{"compound": "iron at the coincidence-lattice interface of copper (111) with the titanium-terminated (111) face of TiN", "system": "most stable solute position, Γ = 1/0.66 atoms/nm², 4:3 interface supercell, twisted by 30°, TiN lattice strained -2.4% and -2.4%", "method": "DFT (r2SCAN)", "remark": "an idealized interface, with no sites tried inside the TiN", "distance from the Fe solute to the nearest Ti atom [Å]": 2.44, "distance from the Fe solute to the nearest Cu atom [Å]": 2.44, "Bader charge of the Fe solute [e]": 0.06, "Hirshfeld magnetic moment of the Fe solute [μ_B]": 2.78, "V_Vor(Fe solute) [Å^3]": 12.5}